Simulation summary

Q: What does DFT-PBE give for the (100) surface of TaMo in Cmmm (11.3 Å film)?
A: The surface energy σ is 3.23 J/m².

Task: estimate the DFT (LDA) result for the (10-10) facet of InAl5N6 in P31m (t_film = 9.6 Å) (remark: doubtful: it includes the strain energy of another functional's geometry).
Answer: surface energy σ 2.33 J/m²

Q: What does PBEsol+D3(BJ) give for the (0001) facet of α-quartz silicon dioxide (t_film = 11.0 Å) (remark: doubtful: it includes the strain energy of another functional's geometry)?
A: The surface energy σ is 2.41 J/m².
Measurements on SiO2 (quartz, P3121) find a mean surface energy of 0.78 J/m² (powder).

Task: estimate the DFT (LDA) result for the (100) facet of HInO2 in Pmn2_1 (t_film = 8.1 Å).
Answer: surface energy σ 1.51 J/m²